With r2SCAN+U+rVV10, we obtain for Ni3Si2O5(OH)4 (space group P31m) a Curie temperature (Tc) of 11 K, a mean-field transition temperature TMF of 37 K, a θCW of 37 K and a spin-wave bandwidth of 15 meV.

With r2SCAN meta-GGA, we obtain for Zr₂Ti₃Ni₄ (space group #14) a D(EF) of 0.89 per eV per atom.

With r2SCAN meta-GGA, we obtain for Ta₂NiSi (space group #38) an unscreened Drude plasma energy of 3.88 eV, a smallest principal Drude plasma energy ħω_p of 3.36 eV, a lowest plasmon energy of 19.87 eV, an opaque-surface solar absorptance α_sol of 45 %, a light transmittance τv of a 10 nm layer of 25 % and a hyperbolic spectral bandwidth Δ(ħω) of 0.00 eV.

Calculations on Tm₂Te₅ (space group #63) with r2SCAN+rVV10 yield an ε′(633 nm) of -0.22 and an ε2 at 633 nm of 3.3.

Calculations on the 193Ir Mössbauer spectrum of TiIrPtZn (space group F-43m) with r2SCAN meta-GGA yield an Ir isomer shift δ (vs. Ir metal) of 0.38 mm/s and a ΔEQ(Ir) of 0.00 mm/s.

With r2SCAN meta-GGA, we obtain for FeCo₇ (space group #65) an elastic stiffness C11 of 383 GPa, an elastic stiffness C12 of 74.8 GPa, an elastic stiffness C13 of 177 GPa, an elastic stiffness C22 of 380 GPa, an elastic stiffness C23 of 169 GPa and an elastic stiffness C33 of 264 GPa.

Calculations on InGa (space group Pmmn) with r2SCAN meta-GGA yield a mean Bader charge on indium atoms of 0.12 e and a mean Bader charge on gallium atoms of -0.12 e.

Calculations on RbAsIF₃ (space group #2) with r2SCAN meta-GGA yield an average volume of rubidium atoms by Bader partitioning of 28.5 Å^3, an average volume of arsenic atoms by Bader partitioning of 15.9 Å^3, an average volume of iodine atoms by Bader partitioning of 53.3 Å^3 and an average volume of fluorine atoms by Bader partitioning of 16.1 Å^3.

Calculations on C₂H₈MnN₁₀ (space group #4) with r2SCAN+rVV10 yield a formation energy relative to the convex hull of 297 meV atom⁻¹, a cohesive energy Ec of 4.05 eV per atom and a mass density of 1.82 g/cc.

Calculations on La₄Ir₃ (space group #12) with r2SCAN meta-GGA yield a closest La–Ir contact distance of 2.80 Å.

Calculations on CrMn₂Ir (space group #123) with r2SCAN meta-GGA yield a Vzz(Cr) of 1.94 ×10²¹ V/m², a Cr-site field-gradient asymmetry parameter of 0.00, an absolute value of eQV_zz/h at the chromium nucleus of 7.04 MHz, a position of the highest-frequency peak in the chromium NQR spectrum of 3.52 MHz, a Vzz(Mn) of 3.95 ×10²¹ V/m² and a Mn-site field-gradient asymmetry parameter of 0.55.

Calculations on C₁₂H₁₂CdO₆ (space group #20) with r2SCAN+rVV10 yield an energy separation between the two highest valence bands of 0.00 eV.